First-principles data

formula & symmetry & case & functional & bulk modulus B$_0$ [GPa] \\
\hline
Li$_2$SnBr$_6$ & P$\bar{3}$1m & - & MACE-MPA-0+D3(BJ) (machine-learned potential) & 17 \\
NiAg$_8$ & I4/mmm & - & EAM (force field) & 112 \\
VMo$_2$ & P2$_1$/m & - & PET-OMat-S (machine-learned potential) & 229 \\
In$_2$AsBi & I$\bar{4}$2d & - & SevenNet-0 (machine-learned potential) & 35 \\
Si$_3$Ge$_2$Sn & I$\bar{4}$m2 & - & DFT-r2SCAN & 77 \\
CdPtSn & F-43m & on the lattice of MgPtSn & DFT-HSE06 & 131 \\
KAgTlAlS$_4$ & I$\bar{4}$ & - & PET-OMat-S (machine-learned potential) & 39 \\
CaIn & Pm$\bar{3}$m & - & DFT (LDA) & 43 \\
GeBi$_2$Sb$_2$Se$_7$ & P$\bar{3}$m1 & - & rVV10 & 40 \\
Nb$_7$Cr & I4/mmm & - & DFT-PBEsol & 187 \\
Sc$_5$Ag$_4$Li & P4/mmm & - & DFT-PBEsol & 71 \\
Cu$_2$In$_2$SnSb & R3m & on the lattice of Au2In2SnSb & DFT-r2SCAN & 34 \\
SrCdS$_2$O$_8$ & R$\bar{3}$ & - & DFT-r2SCAN & 65 \\
Ru$_2$NiCuAl$_2$ & P4mm & - & MACE-MPA-0 (machine-learned potential) & 185 \\
SrCuGa & P6$_3$/mmc & - & DFT-HSE06 & 40 \\
Ti2V3Fe & R-3m & - & DFT-r2SCAN & 182 \\